DFT results

ZrOSe in P4/nmm; r2SCAN meta-GGA; lowest q = 0 optical phonon frequency ν_opt (minus sign if imaginary): 147.0 cm⁻¹; lattice thermal conductivity at 300 K, averaged over x, y and z: 11.87 W/(m K); phonon thermal conductivity κph in the plane normal to c at 300 K: 13.69 W/(m K); c-axis lattice thermal conductivity at 300 K: 8.223 W/(m K); average lattice thermal conductivity of the isotopically pure crystal at 300 K: 12.58 W/(m K)
In3AlSe6 in R3, no. 146, (0001) in-plane biaxial strain of +0.75%; r2SCAN meta-GGA; lowest q = 0 optical phonon frequency ν_opt (minus sign if imaginary): 54.06 cm⁻¹
CoRh2Pt in I-4m2, no. 119; SevenNet-0 (machine-learned potential); lowest q = 0 optical phonon frequency ν_opt (minus sign if imaginary): 111.5 cm⁻¹
AgInTe2 in P-4m2; r2SCAN meta-GGA; lowest q = 0 optical phonon frequency ν_opt (minus sign if imaginary): 30.66 cm⁻¹
PSeCl in P21/m, no. 11; optB88-vdW; lowest q = 0 optical phonon frequency ν_opt (minus sign if imaginary): -75.79 cm⁻¹
Al2NP in P3m1, no. 156, (0001) in-plane biaxial strain of -0.5%; DFT (PBEsol); lowest q = 0 optical phonon frequency ν_opt (minus sign if imaginary): 73.50 cm⁻¹
Mo6RuAg in Pm-3, no. 200; PET-OMat-S (machine-learned potential); lowest q = 0 optical phonon frequency ν_opt (minus sign if imaginary): 102.0 cm⁻¹
YZrF6 in Fm-3m, no. 225, in the ScZrF6 lattice; SevenNet-0 (machine-learned potential); lowest q = 0 optical phonon frequency ν_opt (minus sign if imaginary): -110.5 cm⁻¹